RPBE at r2SCAN's lattice run on Si, Al–C defect pair (Al_Si–C_i), charge -1, Cs symmetry, local vibrational mode: the highest of 3 finished: vibrational wavenumber in the harmonic approximation using a cell with 64 sites and a single k point = 1081 cm^-1
PBEsol at r2SCAN's lattice run on alpha-quartz SiO2, B–C defect pair (B_Si–C_Si), charge 0, C1 symmetry, local vibrational mode: the 3rd highest of 6 (remark: its lab check passed, but had no case like this) finished: harmonic vibrational frequency = 1330 cm^-1
rev-vdW-DF2 run on hydroxylated (-111) face of monoclinic-phase HfO2 with singly coordinated OH at 2.3 nm⁻² and bridging OH at 2.3 nm⁻², band of the bend of OH bonded to two Hf (the 2nd highest in wavenumber of 4 such; one mode per cell) at the reacting site after the step O-H* + Hf(OMe)4 → O-Hf(OMe)3* + MeOH, 1.3 nm² cell (remark: such values missed their lab check in r2SCAN+rVV10; the product may have lower forms) finished: harmonic frequency = 954 cm^-1